At the HSE level, Sr4GeTeBr2 in P2/m shows a calculated minimum direct band gap of 0.53 eV, a calculated electronic band gap E_g with SOC included of 0.53 eV and a calculated direct gap E_g,dir with spin-orbit coupling included of 0.53 eV.

At the r2SCAN+rVV10 level, SrCeCuTe3 in Cmcm shows a calculated minimum direct band gap of 0.69 eV and a calculated electronic band gap E_g with SOC included of 0.62 eV.

In the lab, Tl4GeSe4 (monoclinic) shows a band gap of 1.6 eV. At the HSE level, monoclinic Tl₄GeSe₄ in C2/c shows a calculated minimum direct band gap of 1.56 eV, a calculated electronic band gap E_g with SOC included of 1.37 eV and a calculated direct gap E_g,dir with spin-orbit coupling included of 1.43 eV.

At the HSE level, SrGeF4 in P4/nmm shows a calculated minimum direct band gap of 5.32 eV and a calculated electronic band gap E_g with SOC included of 5.31 eV.